Simulation summary

DFT-HSE06 predicts that a substitutional Co impurity at the Cr site in tetragonal chromium(III) nitride (I4/mmm) (1 in every 16 substituted) has a density of states within about 0.4 eV of the Fermi energy of 0.002 states/eV per atom, a net magnetic moment of the simulation cell (spin only) of 3 μ_B and a maximum spin magnetic moment on a single atom of 2.547 μ_B.

DFT-PBEsol gives a neutral vacant Si site in FeB-type hafnium monosilicide (32-atom simulation cell) a density of states within about 0.4 eV of the Fermi energy of 0.408 states/eV per atom.

rVV10 predicts that trigonal Ta2CrSe4Te2 (P3m1) (remark: not the ground state; doubtful) has a density of states within about 0.4 eV of the Fermi energy of 0.663 states/eV per atom.

DFT-PBEsol predicts that a substitutional Sb impurity at the Pd site in cubic Pd3In7 (Im-3m) (1 in every 12 substituted) has a density of states within about 0.4 eV of the Fermi energy of 0.292 states/eV per atom.

DFT-HSE06 predicts that a neutral Mg-on-La antisite in cubic MgLa2Zn (Fm-3m) (32-atom simulation cell) has a density of states within about 0.4 eV of the Fermi energy of 0.794 states/eV per atom.

DFT-HSE06 predicts that a sheet of Hf2SiAsTe2 (remark: doubtful) has a density of states within about 0.4 eV of the Fermi energy of 0.206 states/eV per atom.

DFT (LDA) gives orthorhombic LaGa4Al (Cmcm) a density of states within about 0.4 eV of the Fermi energy of 0.433 states/eV per atom.

DFT-HSE06 predicts that a neutral vacant Ca site in tetragonal Ca2Ga7Ge (P-4m2) (30-atom simulation cell) has a density of states within about 0.4 eV of the Fermi energy of 0.207 states/eV per atom.

r²SCAN+SOC gives a neutral vacant Ge site (site 1 of 7) in monoclinic Sn2Ge7C3 (Cm) (48-atom simulation cell) a density of states within about 0.4 eV of the Fermi energy of 0.156 states/eV per atom.

DFT-PBEsol predicts that rhombohedral Ta2CoAl3 (R-3m) has a density of states within about 0.4 eV of the Fermi energy of 0.750 states/eV per atom.

WC gives trigonal Ba3RuCu2O9 (P-3m1) a density of states within about 0.4 eV of the Fermi energy of 0.540 states/eV per atom, a spin polarisation in the vicinity of the Fermi level of 26.11 % and a maximum spin magnetic moment on a single atom of 0.667 μ_B.

HSEsol predicts that Li substituting for Ag in Au3Ag (Cmmm) (1 in 8) has a density of states within about 0.4 eV of the Fermi energy of 0.226 states/eV per atom.

r²SCAN+SOC gives a neutral Pt-on-La antisite in LaPt4Zn2Al (R-3m) (32-atom cell) a density of states within about 0.4 eV of the Fermi energy of 0.395 states/eV per atom.

MS-PBEl predicts that Hf3ZrIn3 (P63/m) has a density of states within about 0.4 eV of the Fermi energy of 0.709 states/eV per atom.

HISS+SOC predicts that LaRhAl4Si2 (P4/mmm) has a density of states within about 0.4 eV of the Fermi energy of 0.224 states/eV per atom.

TPSS predicts that a substitutional S impurity at the N site in hexagonal Zr5Al3N (P63/mcm) (1 in every 4 substituted) has a density of states within about 0.4 eV of the Fermi energy of 0.728 states/eV per atom.